Simulation summary

r²SCAN ΔSCF run on C [Fd-3m, no. 227], Co_C defect, charge +1, atom: C with 3 C at 1.51 Å and 1 Co at 1.74 Å, 1.7 Å from the defect (remark: such values missed their lab check; one k-point can split like atoms by about 0.3 eV) finished: initial-state part of the C 1s shift (relative to the perfect crystal) = 0.60 eV
r²SCAN ΔSCF on r²SCAN+rVV10 geometries run on hydroxyl-terminated bixbyite In2O3(111) with 3.4 bridging OH groups per square nanometer, C atom (in C5HF6O2; bonded to 3 F and C; C-F 1.32 to 1.35 Å, C-C 1.55 Å) of reacted hexafluoroacetylacetone (enol) (split into C5HF6O2 (on In) and H (on O)), surface coverage 0.56 nm⁻² (remark: not checked against measurements; other products may be lower) finished: initial-state part of the C 1s shift (relative to C bonded to 3 F and C in gaseous Hhfac, 1.34, 1.34, 1.34 and 1.52 Å from its heavy neighbours) = -1.13 eV
r²SCAN ΔSCF on r²SCAN+rVV10 geometries run on adsorbate-free Si(100) with buckled Si-Si dimers in a p(2×2) arrangement, C atom (in C5H5; bonded to H and 2 C, and to Si of the surface; one of 2 alike) of the adsorbed product of the step MgCp2 → Mg(C5H5)* + C5H5*, surface coverage 0.85 nm⁻² (remark: not checked against measurements; the product may have lower forms) finished: initial-state part of the C 1s shift (relative to C bonded to H, 2 C and Mg in gaseous MgCp2) = 2.13 eV